Within a mean-field microkinetic model on r2SCAN+rVV10//rev-vdW-DF2 (worse than guessing on published processes), thermal ALD of CuAl2 on Al-terminated θ-CuAl2(001) from [Cu(Me-amd)]2, then Al(CH3)3, then H2 (doses: 10 Pa for 2 s then 100 Pa for 10 s then 100 Pa for 10 s, with 5 s purges, Me-amd: N,N'-dimethylacetamidinate) (remark: this model missed its lab check; growth from the precursor alone may be false; the precursor already loosens a ligand as it lands; the model has no sink for the precursor's carbon, so any that stays limits growth; saturation is unsure, as dense layers rebuild the surface; no growth of CuAl2, with solid AlN favoured; that may be false, as this functional puts deposition too far uphill; a gap in growth may be false, as a full layer can jam in the model) is found to have a net Al growth per cycle (100 °C) of 0.00 atoms/nm² and a net Cu growth per cycle (100 °C) of 0.00 atoms/nm². thermal ALD, film: Al$_{3}$Ta, starting surface: Al$_{3}$Ta(110), Al-terminated, pulse sequence: Ta(CH$_{3}$O)$_{5}$, Al(C$_{2}$H$_{5}$)$_{3}$ (doses: 10 Pa for 2 s then 100 Pa for 10 s, with 5 s purges) was studied in a mean-field microkinetic model on r2SCAN+rVV10//rev-vdW-DF2 (worse than guessing on published processes) (remark: this model missed its lab check; the model has no sink for the precursor's carbon, so any that stays limits growth; saturation is unsure, as dense layers rebuild the surface; no growth of Al3Ta, with solid Al2O3 favoured; that may be false, as this functional puts deposition too far uphill; the co-reactant alone keeps depositing its own metal), where its net Al growth per cycle (300 °C) equals 0.00 atoms/nm² and its net Ta growth per cycle (300 °C) equals 0.00 atoms/nm². thermal ALD of Al$_{3}$Sc on Al/Sc-terminated Al$_{3}$Sc(111) using ScI$_{3}$ and then AlH(CH$_{3}$)$_{2}$ (doses: 10 Pa for 2 s then 100 Pa for 10 s, with 5 s purges) was studied in a mean-field microkinetic model on RPBE//rev-vdW-DF2 (worse than guessing on published processes) (remark: this model missed its lab check; saturation is unsure, as dense layers rebuild the surface; no growth of Al3Sc, with solid Sc4C3 favoured; that may be false, as this functional puts deposition too far uphill; not yet steady), where its net Al growth per cycle (100 °C) equals 0.00 atoms/nm² and its net Sc growth per cycle (100 °C) equals 0.032 atoms/nm². thermal ALD of TiAl on Al-terminated γ-TiAl(110) from TiCpCl3, then AlCl3, then H2 (doses: 10 Pa for 2 s then 100 Pa for 10 s then 100 Pa for 10 s, with 5 s purges) was studied in a mean-field microkinetic model on optB88-vdW//rev-vdW-DF2 (worse than guessing on published processes) (remark: this model missed its lab check; the model has no sink for the precursor's carbon, so any that stays limits growth; saturation is unsure, as dense layers rebuild the surface; no growth of TiAl; that may be false, as this functional puts deposition too far uphill; not yet steady), where its net Al growth per cycle (200 °C) equals -0.037 atoms/nm² and its net Ti growth per cycle (200 °C) equals -0.038 atoms/nm². RhAl-on-RhAl(110) thermal ALD (Al/Rh-terminated starting surface, RhH(PF$_{3}$)$_{4}$ pulse, then Al(CH$_{3}$)$_{3}$ pulse, then H$_{2}$ pulse) (doses: 10 Pa for 2 s then 100 Pa for 10 s then 100 Pa for 10 s, with 5 s purges) was studied in a mean-field microkinetic model on optB88-vdW//rev-vdW-DF2 (worse than guessing on published processes) (remark: this model missed its lab check; growth from the precursor alone may be false; no growth of RhAl, with solid AlP favoured; that may be false, as this functional puts deposition too far uphill; not yet steady), where its net Al growth per cycle (400 °C) equals 0.76 atoms/nm² and its net Rh growth per cycle (400 °C) equals 0.044 atoms/nm². thermal ALD of NiAl on Al/Ni-terminated NiAl(110) from Ni(Me-amd)2, then Al(CH3)3 (doses: 10 Pa for 2 s then 100 Pa for 10 s, with 5 s purges, Me-amd: N,N'-dimethylacetamidinate) was studied in a mean-field microkinetic model on optB88-vdW//rev-vdW-DF2 (worse than guessing on published processes) (remark: this model missed its lab check; growth from the precursor alone may be false; the precursor already loosens a ligand as it lands; the model has no sink for the precursor's carbon, so any that stays limits growth; unlimited, CVD-like growth from an endless supply of gas, off the film's composition, with solid C favoured), where its net Al growth per cycle (200 °C) equals 0.11 atoms/nm², its net Ni growth per cycle (200 °C) equals 9.5 atoms/nm², its net Al growth per cycle (300 °C) equals 20 atoms/nm², its net Ni growth per cycle (300 °C) equals 5100 atoms/nm², its net Al growth per cycle (400 °C) equals 780 atoms/nm² and its net Ni growth per cycle (400 °C) equals 56000 atoms/nm². thermal ALD of RuAl on Al-terminated RuAl(100) using Ru(CO)$_{5}$ followed by AlH$_{3}$(N(CH$_{3}$)$_{3}$) (doses: 10 Pa for 2 s then 100 Pa for 10 s, with 5 s purges) was studied in a mean-field microkinetic model on RPBE//rev-vdW-DF2 (worse than guessing on published processes) (remark: this model missed its lab check; growth from the precursor alone may be false; the model has no sink for the precursor's carbon, so any that stays limits growth; some by-products' volatility is assumed; the cycles deposit an excess of the co-reactant's metal; the co-reactant alone keeps depositing its own metal), where its net Al growth per cycle (400 °C) equals 51000 atoms/nm² and its net Ru growth per cycle (400 °C) equals 0.00 atoms/nm². thermal ALD of Al3Ti on Al-terminated Al3Ti(110) from Ti(CH3)2Cp2, then AlH3(N(CH3)3) (doses: 10 Pa for 2 s then 100 Pa for 10 s, with 5 s purges) was studied in a mean-field microkinetic model on rev-vdW-DF2 (worse than guessing on published processes) (remark: this model missed its lab check; the model has no sink for the precursor's carbon, so any that stays limits growth; the cycles deposit an excess of the co-reactant's metal, with solid Al4C3 favoured; the co-reactant alone keeps depositing its own metal), where its net Al growth per cycle (100 °C) equals 690000 atoms/nm², its net Ti growth per cycle (100 °C) equals 0.00 atoms/nm², its net Al growth per cycle (400 °C) equals 1.1e+07 atoms/nm² and its net Ti growth per cycle (400 °C) equals 0.064 atoms/nm².